Q: What does rSCAN give for AuAg3In3Ga (Amm2)?
A: The DOS within ~0.2 eV of EF is 0.314 states/eV per atom.

Q: What does DFT-PBE give for SiC (P-6m2)?
A: The DOS within ~0.2 eV of EF is 0.285 states/eV per atom, the average Fermi velocity is 10.76 10⁵ m/s and the E − E(Cm) is 592.3 meV/atom.

Task: estimate the DFT-PBEsol result for ordered In0.5Al0.5BSb2 (Cm) (-3% biaxial strain in (001), no Poisson relaxation).
Answer: DOS within ~0.2 eV of EF 0.149 states/eV per atom and average of the two in-plane principal stresses (tension taken as positive) -5.418 GPa

Q: What does DFT-PBEsol give for HfZrCN (P4/mmm)?
A: The DOS within ~0.2 eV of EF is 0.235 states/eV per atom and the average Fermi velocity is 8.510 10⁵ m/s.

Q: What does LAK give for AuAgSn2 (P-3m1)?
A: The DOS within ~0.2 eV of EF is 0.315 states/eV per atom and the average Fermi velocity is 11.56 10⁵ m/s.

Q: What does DFT-r2SCAN give for CoNi3CuAl5 (P4mm)?
A: The DOS within ~0.2 eV of EF is 0.330 states/eV per atom, the spin polarization around the Fermi energy is 2.86 % and the largest atomic spin magnetic moment is 0.772 μ_B.

Task: estimate the DFT-PBE result for RbLaCuO3 (Imm2) (at 2 GPa).
Answer: DOS within ~0.2 eV of EF 0.168 states/eV per atom

Q: What does rev-vdW-DF2 give for a two-dimensional (2D) nanosheet of ordered W0.5Mo0.5Te2?
A: The DOS within ~0.2 eV of EF is 0.160 states/eV per atom.

Q: What does PBE+D3(BJ) give for TaSTe (P-6m2)?
A: The DOS within ~0.2 eV of EF is 1.107 states/eV per atom.

Task: estimate the DFT-PBE result for ordered TiGa0.5Al0.5 (Cmmm) (-0.75% equibiaxial strain in (100)).
Answer: DOS within ~0.2 eV of EF 0.824 states/eV per atom, average Fermi velocity 3.291 10⁵ m/s, total energy per atom referenced to zero strain 1.343 meV/atom and average of the two in-plane principal stresses (tension taken as positive) -1.668 GPa

Task: estimate the rev-vdW-DF2 result for Hf2Zr2NbN5 (R3m) (-4.5% equibiaxial strain in (0001)).
Answer: DOS within ~0.2 eV of EF 0.308 states/eV per atom

Task: estimate the PW91 result for WMoN2 (P-3m1) (-1.5% uniaxial strain along [0001]).
Answer: DOS within ~0.2 eV of EF 0.438 states/eV per atom and average Fermi velocity 7.310 10⁵ m/s